First-principles data

Task: estimate the DFT (r2SCAN) result for Sc14Hf14Ir19Pd2 intermetallic (P-1) (intermediate pair configuration) (remark: doubtful: the cells may differ in a second way, such as a distortion that only some of them made, so their differences needn't come from the stated change).
Answer: interaction energy of the pair (negative for attraction) 0.068 eV

Q: What does r²SCAN+rVV10 give for a 2D form of Li2OsCl6 (lithium osmium chloride) (R-3) (1L)?
A: The mean distance to the nearest neighbour is 2.381 Å, the height between the outermost atoms is 2.692 Å and the lattice constant a is 6.164 Å.